Simulation summary

Calculations on MgAg2GeTe4 (I-42m) with r²SCAN yield a net magnetic moment of 0.00 μB per atom.